Calculated properties

Q: What does DD-r²SCAN give for a Si_i center in quartz (SiO2) (No. 154) (total magnetic moment 0 μB for q = +4 and 1 μB for q = +3, metastable configuration at q = +4) (remark: one charge is never the lowest (negative U); an unsure charge correction)?
A: The total mass-weighted distortion ΔQ (+4/+3) is 9.60 amu^½ Å and the largest atomic displacement between the +4 and +3 charge states is 0.74 Å.